Simulation summary

tetragonal La1 Ni1 Rh1 Sb1 Sn1 (P4/nmm, #129) by r2SCAN => V_zz at the Sb nucleus -17.9 ×10²¹ V/m², antimony electric field gradient (EFG) asymmetry parameter 0.00, absolute value of the nuclear quadrupole coupling constant of antimony 235 MHz, max. NQR freq. (Sb) 70.5 MHz